Calculated properties

Compound & Space group & System & Functional & Spin density integrated over the atom's Voronoi cell [electrons] \\
\hline
monoclinic HfO$_2$ & P2$_1$/c & $\mathrm{F_{O}}$–$\mathrm{Sc_{Hf}}$ center, charge +1, spin 1/2, on the O site with 3 Hf at a mean 2.08 Å, about C1 symmetry, nucleus: Hf with 7 O at 2.04 to 2.23 Å, 2.23 Å from the atom with the most spin & PBEsol on HSE06 geometries & -0.009 \\